Calculated properties

intermetallic YVNi2Sn2 in R3m / LAK / hole effective mass (harmonic mean over directions): 1.075 m0
lead magnesium selenide (Pb2MgSe3) in Immm / HSE06 hybrid DFT / distance from selenium to the furthest atom in its first coordination sphere: 3.163 Å
Ag3VTe4 in P-43m / PET-OMAD-S (machine-learned potential) / shear modulus (VRH average): 4.24 GPa / Young's modulus (Voigt–Reuss–Hill average): 11.55 GPa / C11: 25.60 GPa / C12: 8.19 GPa / C44: 2.50 GPa / Poisson's ratio (Voigt–Reuss–Hill average): 0.362
CH8N4O4Se in P-1 / r2SCAN+D3(BJ) / formation energy: -0.48 eV per atom
BeHg3TeSe3 in Cm / rMS-RPBEl (remark: doubtful: it includes the strain energy of another functional's geometry) / formation energy: -0.22 eV per atom
Kr (krypton) in P6_3/mmc, P = 4 GPa / DFT-LDA / calculated energy gap: 7.20 eV [experimental value: Kr (solid, Fm-3m) at ambient pressure: band gap = 11.6 eV (single crystal)]
intermetallic YRu2Zn3 in P6/mmm / DFT (PBEsol) / bulk modulus: 141 GPa
Ge2N2O in Cmc21, -2% uniaxial strain along [010] / PBE0@PBE / calculated energy gap: 5.02 eV
H4Pb2CuO4Br2 in P4mm / GW (G0W0 from r2SCAN) / median energy of optical transitions: 9.808 eV
InGa3Sb2As2 in R3m, P = 8 GPa / DFT (PBEsol) / V/N: 24.2 Å³ per atom
Sc3Mn2Ag in P4/mmm / DFT (PBEsol) / bulk modulus: 87 GPa
ScVFe2C in P4/mmm / DFT (PBEsol) (remark: doubtful) / crystallographic density Dx: 6.327 g/cm3 / average nearest-neighbor distance: 2.082 Å
Ta2NbMo3 in I4/mmm, I4/mmm order with 67% unlike pairs / PET-OMat-S (machine-learned potential) / shear sound speed (polycrystalline): 2.179 km s⁻¹ / Debye temperature (elastic): 285.4 K
AlCo3 in Pm-3m / DFT (PBEsol) / V/N: 11.0 Å³ per atom
plutonium indium silicide (Pu2InSi) in P4/mmm / r2SCAN meta-GGA (remark: not the ground state) / formation energy: -0.47 eV per atom
calcium manganese iron oxide (Ca3Mn2FeO9) in P3m1, in the Sr3Mn2FeO9 lattice / DFT (PBEsol) / density of states N(E) averaged over approximately EF ± 0.4 eV: 0.285 states/eV per atom / electron spin polarization in an energy window around EF: 33.47 % / maximum atom-resolved spin moment: 2.917 μB
intermetallic Ca2MgCo2 in Immm / BEEF-vdW / V/N: 21.3 Å³ per atom
Sb7AlN4P4 in P3m1 / DFT (PBEsol) / formation energy: 0.29 eV per atom
platinum lead silicide (Pt10PbSi) in Pmmm / DFT (PBEsol) / Debye temperature (elastic): 212.4 K
intermetallic CrOs3 in Pmmn / DFT (PBEsol) / bulk modulus: 391 GPa
GeSi3 in P-4m2 / r2SCAN meta-GGA / bulk modulus: 91 GPa
hafnium platinum oxide (HfPtO4) in Cmmm, optimized from a Cmmm geometry / r2SCAN+D3(BJ) / calculated lowest direct band-gap energy E_dir: 0.923 eV
calcium lanthanum copper selenide (Ca2LaCuSe4) in Cmmm / HSE06 hybrid DFT / crystallographic density Dx: 4.870 g/cm3 / average nearest-neighbor distance: 2.900 Å / a: 8.107 Å / lattice parameter b: 11.94 Å / cell length c: 4.218 Å / average distance from the Cu site to its 6 nearest neighbors: 2.884 Å
Sb2SeS2, 2D sheet, biaxial strain ε∥ = +3% / r2SCAN meta-GGA / ionization energy: 5.55 eV
intermetallic Ir2HgGa in P4_2/mmc / r2SCAN meta-GGA / formation energy: 0.13 eV per atom
La3Ag2NiGa2Sn in Ima2 / MACE-MPA-0 (machine-learned potential) / V/N: 23.5 Å³ per atom
HfZrS3Te in P3m1 / r2SCAN+rVV10 / V/N: 24.8 Å³ per atom
NO2 (nitrogen(IV) oxide) in P-1, P = 6 GPa / HSE06+D3 / a: 3.702 Å / lattice parameter b: 3.676 Å / cell length c: 4.792 Å / crystallographic density Dx: 2.455 g/cm3 / average nearest-neighbor distance: 1.186 Å / minimum first-shell coordination distance d_min of O: 1.185 Å [experimental value: NO2 (solid, Im-3) at ambient pressure: density = 1.979 g/cm³ (78 K)]
intermetallic Ir5Ag in P4/mmm / HSE06 hybrid DFT (remark: doubtful: it includes the strain energy of another functional's geometry) / formation energy: 0.17 eV per atom
barium lead hafnium oxide (BaPbHf2O6) in Pmm2, sheared by +2.25% between the [001] and [010] axes / r2SCAN meta-GGA / me*: 0.93 m0
intermetallic BaIr2Ga5 in Immm / vdW-DF-C09 / density of states N(E) averaged over approximately EF ± 0.2 eV: 0.417 states/eV per atom
Ga6AlBN4As4 in P1, (001) plane strained biaxially by +1.5% / PET-OMat-S+D3(BJ) (machine-learned potential) / E_strain: 4.363 meV atom⁻¹ / ⟨σ∥⟩ (tension positive): 2.898 GPa